GGA-PBE gives orthorhombic Fe$_{3}$BP [#63] a computed gap between filled and empty bands at the mesh's k-points, which can be wider than the band gap (0 if under 0.1 eV) of 0.00 eV.